Calculated properties

We ran PBEsol on diffusion of the Si vacancy along the (103)[010] symmetric tilt grain boundary in C11b WSi2 (remark: not checked against measurements) and found that its energy change on moving the defect from bulk WSi2 to the boundary (negative if energetically favourable) is -1.54 eV.